Computed values

crystal & case & theory & remark & result \\
\hline
amorphous In-Zn oxide (In:Zn = 1:1) & Zn atom (with a share of the trapped electrons; neighbours O at 1.99, 2.01 and 2.05 Å; nearest metal Zn at 2.64 Å; 1.55 Å from the defect) at an O vacancy (charge 0; the missing O was bonded to 1 In and 3 Zn; nearest metals Zn at 1.5 Å, Zn at 1.7 Å, Zn at 1.7 Å, Zn at 2.7 Å and In at 3.0 Å) & r²SCAN & such values missed their lab check; a learned potential made the glass; it may ionize in a larger cell; includes a lasting rearrangement of the glass & ⁶⁷Zn quadrupole coupling constant (C_Q) 5.2 MHz; η$_{Q}$ 0.87 \\
In-Ga-Zn oxide (amorphous, 4:1:1 metal atomic ratio) & Zn atom (neighbours O at 1.89, 1.99 and 2.11 Å; H at 1.66 Å; nearest metal Ga at 2.74 Å; 1.66 Å from the defect) at interstitial H (charge -1; as H on metal; nearest metals Zn at 1.7 Å, In at 2.1 Å, Ga at 2.2 Å, In at 3.2 Å and In at 3.7 Å) & r²SCAN & such values missed their lab check; a learned potential made the glass; usually not the lowest form at this charge; includes a lasting rearrangement of the glass & ⁶⁷Zn quadrupole coupling constant (C_Q) 31.5 MHz; η$_{Q}$ 0.79 \\
amorphous In-Ga-Zn oxide (In:Ga:Zn = 4:2:3) & Zn atom (bonded to 4 O; 3.25 Å from the defect) at an O vacancy (charge 0; the missing O was bonded to 3 In and 1 Zn; nearest metals In at 1.9 Å, In at 2.2 Å, Zn at 2.3 Å, In at 2.3 Å and Zn at 3.2 Å) & HSE06 on r2SCAN geometries & such values missed their lab check; a learned potential made the glass; it may ionize in a larger cell & ⁶⁷Zn quadrupole coupling constant (C_Q) 14.5 MHz \\
amorphous InGaZnO4 of low density (5.24 g/cm³) & Zn atom (bonded to 4 O; 2.71 Å from the defect) at an O vacancy holding one H (charge +1; as H on metal; the missing O was bonded to 1 In, 1 Ga and 1 Zn; nearest metals Zn at 1.9 Å, In at 2.2 Å, Zn at 2.7 Å, Ga at 2.9 Å and In at 3.2 Å) & HSE06 on r2SCAN geometries & such values missed their lab check; a learned potential made the glass & ⁶⁷Zn quadrupole coupling constant (C_Q) 21.3 MHz \\
amorphous In-Zn oxide (In:Zn = 1:2) & Zn atom (bonded to 4 O; 3.13 Å from the defect) at an O vacancy (charge +2; the missing O was bonded to 4 In; nearest metals In at 2.1 Å, In at 2.2 Å, In at 2.4 Å, In at 2.8 Å and Zn at 3.0 Å) & LAK on r2SCAN geometries & such values missed their lab check; a learned potential made the glass; includes a lasting rearrangement of the glass; the sign means little, as η is near 1 & ⁶⁷Zn quadrupole coupling constant (C_Q) -12.5 MHz \\
a-In-Zn-O (cation ratio In:Zn = 1:5) & Zn atom (bonded to 4 O at 1.96 to 2.10 Å), sample 1, generated by quenching, no defect introduced & r2SCAN with semicore states & such values missed their lab check; a learned potential made the glass & ⁶⁷Zn quadrupole coupling constant (C_Q) 21.0 MHz \\
amorphous Ga-Zn oxide (Ga:Zn = 1:5) & Zn atom (bonded to 3 O; to 4 O without the defect; 1.96 Å from the defect) at an O vacancy (charge 0; the missing O was bonded to 4 Zn; nearest metals Zn at 1.5 Å, Zn at 1.7 Å, Zn at 2.0 Å, Zn at 2.1 Å and Zn at 2.8 Å) & HSE06 on r2SCAN geometries & such values missed their lab check; a learned potential made the glass & ⁶⁷Zn quadrupole coupling constant (C_Q) 24.3 MHz \\
In-Ga-Zn oxide (amorphous, 2:1:3 metal atomic ratio) & Zn atom (bonded to 4 O; 3.96 Å from the defect) at interstitial H (charge +1; as a hydroxyl; nearest metals Zn at 2.3 Å, In at 2.3 Å, Zn at 2.4 Å, Ga at 2.7 Å and Zn at 3.0 Å) & r²SCAN & such values missed their lab check; a learned potential made the glass & ⁶⁷Zn quadrupole coupling constant (C_Q) 15.4 MHz; η$_{Q}$ 0.13 \\
In-Ga-Zn oxide (amorphous, 1:1:4 metal atomic ratio) & Zn atom (bonded to 4 O; 3.80 Å from the defect) at an O vacancy holding one H (charge -1; as H on metal; the missing O was bonded to 1 Ga and 2 Zn; nearest metals Ga at 1.9 Å, Zn at 2.0 Å, Zn at 2.5 Å, Zn at 3.5 Å and Zn at 3.6 Å) & r²SCAN & such values missed their lab check; a learned potential made the glass; metals trap two of the electrons, and in HSE06 such forms are almost never as stable as charge +1; includes a lasting rearrangement of the glass & ⁶⁷Zn quadrupole coupling constant (C_Q) -22.4 MHz; η$_{Q}$ 0.75 \\
a-Ga-Zn-O (cation ratio Ga:Zn = 1:2) & Zn atom (bonded to 4 O at 1.91 to 2.00 Å), sample 2, generated by quenching, no defect introduced & HSE06 on r2SCAN geometries & such values missed their lab check; a learned potential made the glass & ⁶⁷Zn quadrupole coupling constant (C_Q) -17.4 MHz \\
In-Ga-Zn oxide (amorphous, 1:1:2 metal atomic ratio) & Zn atom (bonded to 5 O at 1.93 to 2.32 Å), sample 6, generated by quenching, no defect introduced & r2SCAN with semicore states & such values missed their lab check; a learned potential made the glass & ⁶⁷Zn quadrupole coupling constant (C_Q) -24.2 MHz \\
In-Ga-Zn oxide (amorphous, 3:1:1 metal atomic ratio) & Zn atom (bonded to 5 O; 3.86 Å from the defect) at an O vacancy (charge 0; the missing O was bonded to 3 In and 1 Ga; nearest metals In at 1.7 Å, Ga at 1.7 Å, In at 2.6 Å, In at 2.8 Å and In at 3.5 Å) & LAK on r2SCAN geometries & such values missed their lab check; a learned potential made the glass & ⁶⁷Zn quadrupole coupling constant (C_Q) -25.1 MHz \\
a-In-Zn-O (cation ratio In:Zn = 1:3) & Zn atom (bonded to 4 O; 3.97 Å from the defect) at interstitial H (charge -1; as H on metal; nearest metals Zn at 1.6 Å, Zn at 1.8 Å, Zn at 1.8 Å, Zn at 2.5 Å and Zn at 3.3 Å) & r²SCAN & such values missed their lab check; a learned potential made the glass; usually not the lowest form at this charge & ⁶⁷Zn quadrupole coupling constant (C_Q) 19.6 MHz; η$_{Q}$ 0.81 \\
a-Ga-Zn-O (cation ratio Ga:Zn = 1:1) & Zn atom (bonded to 4 O at 1.93 to 2.03 Å), sample 1, generated by quenching, no defect introduced & r²SCAN & such values missed their lab check; a learned potential made the glass & ⁶⁷Zn quadrupole coupling constant (C_Q) -10.9 MHz; η$_{Q}$ 0.64 \\
amorphous In-Ga-Zn oxide (In:Ga:Zn = 1:3:6) & Zn atom (bonded to 4 O; 2.47 Å from the defect) at interstitial H (charge -1; as a hydroxyl; nearest metals Zn at 2.5 Å, Zn at 2.5 Å, Zn at 2.6 Å, Zn at 2.8 Å and Zn at 3.0 Å) & LAK on r2SCAN geometries & such values missed their lab check; a learned potential made the glass; it may ionize in a larger cell; metals trap two of the electrons, and in HSE06 such forms are almost never as stable as charge +1 & ⁶⁷Zn quadrupole coupling constant (C_Q) -20.3 MHz \\
amorphous In-Ga-Zn oxide (In:Ga:Zn = 5:1:6) & Zn atom (bonded to 4 O at 1.96 to 2.02 Å), defect-free, quenched sample 2 & r²SCAN & such values missed their lab check; a learned potential made the glass; the sign means little, as η is near 1 & ⁶⁷Zn quadrupole coupling constant (C_Q) 18.1 MHz; η$_{Q}$ 0.94 \\